DFT results

TiSe₂, two-dimensional crystal, isotropic in-plane strain of +3% | r2SCAN meta-GGA | CBM depth below vacuum: 5.45 eV
BiLiCl₄, two-dimensional crystal | RPBE+D3 | CBM depth below vacuum: 4.51 eV
InI, two-dimensional crystal | r2SCAN meta-GGA | CBM depth below vacuum: 2.54 eV
Ge2SSe, sheet, -1.2% biaxial strain in its plane | DFT-LDA (remark: doubtful) | CBM depth below vacuum: 3.63 eV
InSe, two-dimensional crystal, isotropic in-plane strain of -1.5% | MS2 | CBM depth below vacuum: 3.96 eV
ordered In₀.₇₅Ga₀.₂₅Te, two-dimensional crystal, in the In₃GaSe₄ lattice | r²SCAN+D3(BJ) (remark: doubtful) | CBM depth below vacuum: 3.80 eV
CrVCl₆, two-dimensional crystal, in-plane uniaxial ε = -0.5%, ⊥ shortest lattice translation | DFT (PBEsol) | CBM depth below vacuum: 5.77 eV
SnO2, sheet | rev-vdW-DF2 | CBM depth below vacuum: 6.06 eV
MoSSe, two-dimensional crystal, isotropic in-plane strain of -2% | DFT (PBEsol) | CBM depth below vacuum: 3.93 eV
WSe₂, two-dimensional crystal | HSEsol | CBM depth below vacuum: 3.62 eV
ordered ScInSe₀.₅S₁.₅Te, two-dimensional crystal | DFT-LDA (remark: doubtful) | CBM depth below vacuum: 5.49 eV
TiS₂, two-dimensional crystal, in the TiSe₂ lattice | DFT (PBE) | CBM depth below vacuum: 5.69 eV
GeSe, two-dimensional crystal | HSEsol (remark: doubtful) | CBM depth below vacuum: 3.16 eV
PtSSe, sheet | DFT-LDA (remark: doubtful) | CBM depth below vacuum: 5.01 eV
BiSb₃S₆, two-dimensional crystal | DFT-LDA | CBM depth below vacuum: 5.27 eV
Sn₃HfS₈, two-dimensional crystal | r2SCAN meta-GGA | CBM depth below vacuum: 5.78 eV
Ge₂Bi₃SbTe₈, two-dimensional crystal, isotropic in-plane strain of +3% | r2SCAN meta-GGA (remark: doubtful) | CBM depth below vacuum: 4.54 eV
GaInS₃, two-dimensional crystal | DFT (PBE) (remark: doubtful) | CBM depth below vacuum: 5.99 eV
BiSbSeTe₂, two-dimensional crystal, isotropic in-plane strain of -1% | HSEsol | CBM depth below vacuum: 4.39 eV
ordered AlSe₀.₇₅S₀.₂₅, two-dimensional crystal | HSE06@PBE | CBM depth below vacuum: 3.62 eV
GeSb₂Te₄, two-dimensional crystal | MS2 (remark: doubtful) | CBM depth below vacuum: 4.66 eV
Pb2SeS, sheet | DFT (PBE) | CBM depth below vacuum: 2.83 eV
Ge2SSe3, sheet, on the lattice of Sn2SSe3 | rSCAN (remark: doubtful) | CBM depth below vacuum: 6.22 eV
Bi₂SeTe₂, two-dimensional crystal | DFT (PBE) | CBM depth below vacuum: 4.63 eV